Sc2CaS4 (space group Fd-3m, cubic) was studied in r²SCAN, where its electron effective mass equals 0.71 mₑ.
TaRuCuO6 (space group P4_2nm, tetragonal) was studied in HSE06, where its computed band-gap energy equals 1.4 eV.
Within r²SCAN, Zn2CoTi2 (space group I4/mmm, tetragonal) is found to have an electric field gradient V_zz at Ti of 0.58 ×10²¹ V/m², an EFG asymmetry parameter η at the Ti site of 0.21, a magnitude of C_Q(Ti) of 3.45 MHz, a Ti NQR frequency ν_NQR (highest line) of 0.737 MHz, an electric field gradient V_zz at Co of -2.51 ×10²¹ V/m² and an EFG asymmetry parameter η at the Co site of 0.92.
Pd2Ag3 (space group P4/mmm) was studied in r²SCAN, where its ε_1 at 633 nm equals -8.5 and its imaginary part of the dielectric function at 633 nm equals 16.
Within r2SCAN+rVV10, SnO (space group Pbcm, orthorhombic) is found to have an E_hull of 90 meV atom⁻¹, a cohesive energy of 4.53 eV per atom, a calculated density of 6.31 g/cc and a formation energy with SOC of -1.363 eV per atom. When SnO (P4/nmm) is measured, the cohesive energy is 4.3 eV per atom (heat of atomization of crystalline solid) and the formation enthalpy is -68.4 kcal/mol, or -1.48 eV/atom (single crystal, 298 K). When SnO (tetragonal, P4/nmm) is measured, the density is 6.446 g/cm³ (273 K).
Within r2SCAN+rVV10, SnHSe2 (space group Pm, monoclinic) is found to have a NN H–Se separation of 1.49 Å and a NN Sn–Se separation of 2.49 Å.
Within r²SCAN, In3PtPu3Ge2 (space group P-62m, hexagonal) is found to have an electric field gradient V_zz at In of -12.3 ×10²¹ V/m², an EFG asymmetry parameter η at the In site of 0.21, a magnitude of C_Q(In) of 231 MHz, an In NQR frequency ν_NQR (highest line) of 38.3 MHz, an electric field gradient V_zz at Ge of -13.9 ×10²¹ V/m² and an EFG asymmetry parameter η at the Ge site of 0.00.
Within r²SCAN, Pd3Pr2Ge5 (space group Ibam, orthorhombic) is found to have a Bader partial charge averaged over Pr sites of 1.57 e, a Bader partial charge averaged over Pd sites of -0.74 e and a Bader partial charge averaged over Ge sites of -0.19 e.